{"compound": "Nb2Pd9Bi", "space_group": "P4/mmm, no. 123", "method": "DFT-PBEsol", "DOS within ~0.4 eV of E_F [states/eV per atom]": 0.730}